First-principles data

When R3m InGaZnO4 with Se substituted for 1.56% of the O atoms (7.7×10²⁰ cm⁻³) (Ga and Zn separated into different layers, periodic neutral dopants, 1Ga+3Zn neighbor site, undoped r2SCAN lattice parameters, site sym. 3m, w/o SOC) is calculated with LAK on r2SCAN geometries (remark: not checked against measurements; another form is close in energy, and other methods may prefer it), the theoretical bandgap from the top of the filled bands to the bottom of the empty bands in the doped cell, on the sampled k-mesh is 1.619 eV.